Computed values

r2SCAN+SOC run on Cu₂C₃S₃ [#2], aluminum atom occupying a carbon lattice site (site 1 of 3), 1 in 12 (remark: doubtful: it includes the strain energy of another functional's geometry) finished: substitution energy = 0.4 eV
PBEsol run on elemental silicon, bromine on a lattice site, 1 in 54 finished: calculated energy gap between occupied and unoccupied states = 0.000 eV
PBEsol run on CaZnAs (010) surface [#12], 4.2 Å film finished: calculated minimum direct band gap = 0.592 eV
r2SCAN run on Cs₂RbNbOF₅ [#107] finished: heat of formation = -3.0 eV per atom
PBEsol run on Na₃CuHg₂Ge₂S₈ [#5] finished: volume per atom = 23 Å3/atom
HSE06 run on YInV₂O₈ (100) surface [#119], 10.5 Å film finished: calculated minimum direct band gap = 4.259 eV
HSE06 run on CsZnAs (112̄0) surface [#187], 8.4 Å film finished: surface formation energy = 0.3 J/m^2
PET-OMat-S (machine-learned potential) run on Au₃Cu₇ (100) surface [#12], 6.6 Å film finished: surface formation energy = 1.3 J/m^2
HSE06 run on ordered Na₀.₈Li₀.₂I (100) surface [#71], 6.7 Å film finished: calculated E_g = 3.9 eV
MACE-MPA-0 (machine-learned potential) run on PdPtSe₄ [#14] finished: K_0 = 80 GPa
r2SCAN+D3(BJ) run on Zr₂Ti₂SeS₇ [#8] finished: heat of formation = -1.7 eV per atom
HSE06 run on Zr₃PtCu₂Al₃ (101̄0) surface [#189], 11.4 Å film (remark: doubtful: it includes the strain energy of another functional's geometry) finished: surface formation energy = 2.2 J/m^2